First-principles data

DFT-r2SCAN gives orthorhombic CsKMgSnS4 (I222) a mean distance from K to its 10 nearest neighbours of 3.478 Å. DFT-PBEsol predicts that the Co_Ni defect in cubic ScNi4Cd (F-43m) (1 in every 16 substituted) (remark: doubtful: two programs disagree under PBEsol) has a largest spin moment on one atom of 0.648 μB. DFT-r2SCAN predicts that the Bi_Si defect (next to 5 Si, 4 Ta and 1 W) in monoclinic TaWSi4 (C2/m) (1 in every 24 substituted) has a density of states within about 0.4 eV of the Fermi level of 0.231 states/eV per atom. rSCAN predicts that H substituting for O in tetragonal LaVO4 (I41/amd) (12.5% H) has a calculated gap between filled and empty levels of 0.879 eV. rev-vdW-DF2 gives the H_i⁰ defect in monoclinic RbBeCl3 (C2/m) (30-atom host supercell, chemical potentials taken from the elemental phases) (remark: doubtful: it includes the strain energy of another functional's geometry) a defect formation energy of 2.45 eV. DFT-HSE06 predicts that hexagonal Au6InSb (P-6m2) has a volume of 19.0 Å³ per atom. DFT-PBEsol gives the (100) surface of KRuO4 (I41/a) (8.5 Å film) a density of states within about 0.2 eV of the Fermi level of 0.709 states/eV per atom, a spin polarisation near the Fermi level of 79.27 % and a largest spin moment on one atom of 0.610 μB. DFT-PBEsol predicts that the Ga_Cd defect in chalcopyrite CdSnP2 (1 in every 8 substituted) has a substitution energy of 0.19 eV. DFT-r2SCAN gives a tetragonal Ni5CuAl4(110) slab (P4/mmm) (slab thickness = 4.1 Å) a surface energy of 1.81 J/m². r²SCAN+D3(BJ)+SOC gives the V_Rh⁰ defect in tetragonal SrRh4Si3 (P4/mmm) (32-atom host supercell, chemical potentials taken from the elemental phases) (remark: doubtful: it includes the strain energy of another functional's geometry) a defect formation energy of 2.86 eV. DFT-HSE06 gives a tetragonal Zr4NS(100) slab (I4_1md) (slab thickness = 7.9 Å) a calculated band gap of 0.00 eV. HSEsol predicts that InSbS (C2/m) has a calculated smallest direct gap of 1.806 eV and a hole mass (harmonic mean over directions) of 0.553 m_e. DFT-PBEsol predicts that the (001) surface of RbKS (Pnma) (9.4 Å film) has a calculated smallest direct gap of 1.817 eV. r²SCAN+D3(BJ) predicts that a tetragonal RbScO2(110) slab (I-42d) (slab thickness = 6.3 Å) has an electron affinity of 1.35 eV. DFT-PBEsol predicts that the (010) surface of Ge2Bi2Se5 (Cm) (11.5 Å film) has an electron affinity of 3.95 eV. optB88-vdW predicts that hexagonal Mg3PtAl3Ge2 (P-62m) (remark: doubtful: it includes the strain energy of another functional's geometry) has an energy of formation of -0.45 eV per atom. DFT-r2SCAN predicts that orthorhombic Mg5PdZn2 (Fmmm) has a density of states within about 0.4 eV of the Fermi level of 0.299 states/eV per atom. DFT-r2SCAN gives Bi substituting for Sb in Sc4CSb2 (I4/mmm) (1 in 10) a lattice constant a of 4.456 Å, a lattice constant c of 14.83 Å, a mean distance from the doped site to its 9 nearest neighbours of 3.147 Å and a change in volume per atom of 0.448 %. DFT (LDA) gives the Ga_Se⁰ defect (site 2 of 4) in trigonal ordered GaTe0.125Se0.5S0.375 (P3m1) (48 atoms per supercell) (remark: doubtful: the moment doesn't fit the electron count, so bands are partly filled on this k-mesh) a net spin moment of the cell of 0.643 μB and a largest spin moment on one atom of 0.078 μB. PET-OMat-S (machine-learned potential) gives hexagonal Sc4SnBiN2 (P-6m2) an elastic constant C44 of 49.22 GPa, a Poisson's ratio (Hill average) of 0.266, a longitudinal speed of sound in a polycrystal of 5.288 km/s, a transverse speed of sound in a polycrystal of 2.988 km/s and an elastic Debye temperature of 380.4 K. BEEF-vdW gives the Co_Cu⁰ defect in tetragonal ZrCoCu2 (I4/mmm) (36-atom host supercell, chemical potentials taken from the elemental phases) (remark: doubtful: it includes the strain energy of another functional's geometry) a defect formation energy of -0.12 eV. DFT-HSE06 gives the (11-20) surface of NiAs-type MgTe (P63/mmc) (8.4 Å film) an ionization potential of 6.31 eV. DFT-HSE06 gives tetragonal Zr3Fe2Au (P4/mmm) a calculated band gap of 0.00 eV. r²SCAN+rVV10 predicts that hexagonal CaNi4Ga6 (P-6m2) (remark: doubtful: it includes the strain energy of another functional's geometry) has an energy of formation of -0.42 eV per atom.